| formula | functional | remark | top of the proposed energy profile, referenced to the adsorbed reactant [eV] | peak energy of the proposed reaction pathway with respect to the gaseous reactant [eV] |
|---|---|---|---|---|
| the reaction HCl* → Cl* + H* on Mo(110) | r2SCAN+rVV10//rev-vdW-DF2 | the same calculation in rev-vdW-DF2 missed its lab check; probably too high; no saddle, as the path falls straight to the products | 0.18 | -0.25 |